[HSE06 hybrid DFT] Cu₄LaBa₂O₈ (space group Cmmm): largest magnitude of the magnetisation integrated over one Cu-centred atomic sphere = 0.69 Bohr magnetons
[HSE06 hybrid DFT] ordered NaSr₀.₅Ca₀.₅F₄ (space group Imm2): largest magnitude of the magnetisation integrated over one F-centred atomic sphere = 0.28 Bohr magnetons
[HSE06 hybrid DFT] AcCrSbO6 (space group Cc): largest magnitude of the magnetisation integrated over one Cr-centred atomic sphere = 1.69 Bohr magnetons
[HSE06 hybrid DFT] RaCo2(PO4)2 (space group R-3): largest magnitude of the magnetisation integrated over one Co-centred atomic sphere = 2.64 Bohr magnetons
[HSE06 hybrid DFT] NbMgTeO₆ (space group P3̄1c): largest magnitude of the magnetisation integrated over one Nb-centred atomic sphere = 0.14 Bohr magnetons, largest magnitude of the magnetisation integrated over one Te-centred atomic sphere = 0.12 Bohr magnetons
[HSE06 hybrid DFT] Sr3Al2HfO9 (space group P-3m1): largest magnitude of the magnetisation integrated over one O-centred atomic sphere = 0.38 Bohr magnetons
[HSE06 hybrid DFT] double perovskite NiSr₂TeO₆ (space group C2/m): largest magnitude of the magnetisation integrated over one Ni-centred atomic sphere = 1.73 Bohr magnetons
[HSE06 hybrid DFT] Co₃F₈·2H₂O (space group P1̄): largest magnitude of the magnetisation integrated over one Co-centred atomic sphere = 3.20 Bohr magnetons, largest magnitude of the magnetisation integrated over one F-centred atomic sphere = 0.11 Bohr magnetons
[HSE06 hybrid DFT] C10H24CoN2O16S2 (space group P-1): largest magnitude of the magnetisation integrated over one Co-centred atomic sphere = 2.63 Bohr magnetons
[HSE06 hybrid DFT] double perovskite RuNiLa₂O₆: largest magnitude of the magnetisation integrated over one Ni-centred atomic sphere = 1.69 Bohr magnetons, largest magnitude of the magnetisation integrated over one Ru-centred atomic sphere = 1.16 Bohr magnetons
[HSE06 hybrid DFT] MnK₄O₄ (space group P1̄): largest magnitude of the magnetisation integrated over one Mn-centred atomic sphere = 2.40 Bohr magnetons
[HSE06 hybrid DFT] AgFeS₂O₈ (space group C2/m): largest magnitude of the magnetisation integrated over one Fe-centred atomic sphere = 4.08 Bohr magnetons
[HSE06 hybrid DFT] MnK₂Cl₄F₂ (space group C2/m): largest magnitude of the magnetisation integrated over one Mn-centred atomic sphere = 2.71 Bohr magnetons
[HSE06 hybrid DFT] TaO₂F₅ (space group Imm2): largest magnitude of the magnetisation integrated over one O-centred atomic sphere = 0.57 Bohr magnetons
[HSE06 hybrid DFT] RhAg₂Br₆ (space group P3̄1m): largest magnitude of the magnetisation integrated over one Ag-centred atomic sphere = 0.13 Bohr magnetons
[HSE06 hybrid DFT] MnCdRb₂F₆ (space group Fm3̄m): largest magnitude of the magnetisation integrated over one Mn-centred atomic sphere = 4.26 Bohr magnetons
[HSE06 hybrid DFT] 6H-perovskite Ir₂LaBa₃O₉: largest magnitude of the magnetisation integrated over one Ir-centred atomic sphere = 0.20 Bohr magnetons, largest magnitude of the magnetisation integrated over one O-centred atomic sphere = 0.14 Bohr magnetons
[HSE06 hybrid DFT] Ti₃NTe (space group Cmcm): largest magnitude of the magnetisation integrated over one Ti-centred atomic sphere = 0.18 Bohr magnetons
[HSE06 hybrid DFT] CoCeSiH (space group P4/nmm): largest magnitude of the magnetisation integrated over one Co-centred atomic sphere = 1.32 Bohr magnetons, largest magnitude of the magnetisation integrated over one Ce-centred atomic sphere = 0.92 Bohr magnetons
[HSE06 hybrid DFT] La3BiMn8O20 (space group Pm): largest magnitude of the magnetisation integrated over one Mn-centred atomic sphere = 3.30 Bohr magnetons
[HSE06 hybrid DFT] AgBi2O4 (space group P4/ncc): largest magnitude of the magnetisation integrated over one Ag-centred atomic sphere = 0.46 Bohr magnetons, largest magnitude of the magnetisation integrated over one O-centred atomic sphere = 0.11 Bohr magnetons
[HSE06 hybrid DFT] PdY₂GeSi (space group C2/m): largest magnitude of the magnetisation integrated over one Y-centred atomic sphere = 0.15 Bohr magnetons
[HSE06 hybrid DFT] Ag2CuNiF6 (space group P21/c): largest magnitude of the magnetisation integrated over one Ni-centred atomic sphere = 1.74 Bohr magnetons, largest magnitude of the magnetisation integrated over one Cu-centred atomic sphere = 0.82 Bohr magnetons
[HSE06 hybrid DFT] K3AcOs2O9 (space group P-3m1): largest magnitude of the magnetisation integrated over one Os-centred atomic sphere = 0.82 Bohr magnetons, largest magnitude of the magnetisation integrated over one O-centred atomic sphere = 0.16 Bohr magnetons